rev-vdW-DF2 gives CH₃-precovered (7.8 nm⁻²), Si-terminated NbSi₂(10-12) with adsorbed SiH₃SiHSiH₃ (surface cell area 1.53 nm²) (remark: this method missed its lab check on clean surfaces; the surface itself rearranges; the layer rearranges into a higher form than its reference, and a lower one may exist; an adsorbed state may be short-lived; may include a further rebuilding of the surface) a ΔE_form (ref. SiH₄(g) and H₂(g)) of 0.76 eV and a change in adsorption energy relative to the clean surface (positive = weaker binding) of 2.40 eV.
r²SCAN+rVV10//rev-vdW-DF2 predicts that CH₃CO_ads on rhodium (100) (remark: the same calculation in rev-vdW-DF2 missed its lab check) has a formation energy relative to CH₄(g), H₂O(g) and H₂(g) of 1.09 eV.
r²SCAN+rVV10//rev-vdW-DF2 gives SiH₃SiHSiH₃ on Co/Si-terminated CoSi(100) with preadsorbed acac (2.6 nm⁻²) (1.56 nm² cell, acac: acetylacetonate) (remark: the same calculation in rev-vdW-DF2 missed its lab check on clean surfaces; the slab's lower magnetic state isn't used) a ΔE_form (ref. SiH₄(g) and H₂(g)) of -1.54 eV.
optB88-vdW//rev-vdW-DF2 gives NH₂ on F-precovered Ir(211) (12.8 F/nm²) (surface cell area 1.09 nm²) (remark: the same calculation in rev-vdW-DF2 missed its lab check on clean surfaces; the layer rearranges into a higher form than its reference, and a lower one may exist) a ΔE_form (ref. NH₃(g) and H₂(g)) of -0.85 eV and a change in adsorption energy relative to the clean surface (positive = weaker binding) of 0.44 eV.
rev-vdW-DF2 predicts that H(ads) on Ru(10-15) predosed with H to 8.9 atoms per nm² (surface cell area 1.69 nm²) (remark: this method missed its lab check on clean surfaces) has a ΔE_f (vs. H₂(g)) of -0.48 eV.
r2SCAN predicts that V_O near the interfaces of SiO₂ on polar-terminated Al₀.₂₅Ga₀.₇₅N (1.4 Å into the amorphous SiO2 from interface 1, the metal face, (0001), of Al0.25Ga0.75N against SiO2, at a site bonded to 1 Ga + 2 Si, Fermi level at the VBM of Al0.25Ga0.75N, against O2 molecules) (remark: one site in one model; includes a wider rearrangement of the stack; the carrier is trapped on other atoms nearby; not converged with the cell's size; not checked against measurements) has a ΔH_f (q = +1) of 2.89 eV.
optB88-vdW//rev-vdW-DF2 gives CH₃CH₂CH₂C on Al/Ru-terminated RuAl(110) (remark: the same calculation in rev-vdW-DF2 missed its lab check) a ΔE_form (ref. CH₄(g) and H₂(g)) of 2.10 eV.
r2SCAN gives Al-site In near the a-Al₂O₃/a-In₃GaZn₂O₈ interface (5.3 Å into the amorphous Al2O3 from interface 1, at a site bonded to 5 O, Fermi level at the VBM of amorphous In3GaZn2O8, against tetragonal In and fcc Al) (remark: one site in one model; not checked against measurements) a ΔH_f (q = 0) of 4.57 eV.
HSE06 gives N on O's site near the interface of SiO2 on the polar faces of 4H-SiC (0.9 Å into the amorphous SiO2 from interface 1, the Si face, (0001), of 4H-SiC against SiO2, at a site bonded to 2 Si, Fermi level at the VBM of 4H-SiC, against N2 molecules and O2 molecules) (remark: one site in one model; not checked against measurements) a ΔH_f (q = 0) of 5.33 eV and a ΔH_f (q = -1) of 6.43 eV.
HISS gives O-site N near the a-SiO₂/a-InGaZnO₄ interface (3.0 Å into the amorphous InGaZnO4 from interface 1, at a site bonded to 1 Ga + 1 In + 2 Zn, Fermi level at the VBM of amorphous InGaZnO4, against N2 molecules and O2 molecules) (remark: one site in one model; includes a wider rearrangement of the stack; its depth differs with its charge; not checked against measurements) a ΔH_f (q = +1) of 1.98 eV.
RPBE//rev-vdW-DF2 gives Al(hfac) adsorbed on Al/Cu-terminated η2-CuAl(001) (axes b < c < a) (hfac: hexafluoroacetylacetonate) (remark: the same calculation in rev-vdW-DF2 missed its lab check) an E_f [Al(s)/H₂O(g)/CH₄(g)/HF(g)/H₂(g) references] of 9.72 eV.
HSE06 (relaxed in HSE06) gives O_i defect in amorphous In-Ga-Zn oxide, cation ratio In:Ga:Zn = 2:1:1 (at a site where it rests at charge 0 as a peroxide ion, with O bonded to Zn at 2.06 Å, In at 2.18 Å, In at 2.40 Å, and O bonded to In at 2.16 Å, In at 2.19 Å, Zn at 2.28 Å, Fermi level at the conduction band minimum, against ½O2) (remark: a learned potential made the glass; not checked against measurements, and a related check on crystals missed; one site in one model; a lower form exists) a charged-state formation energy (q = -2) of -0.67 eV.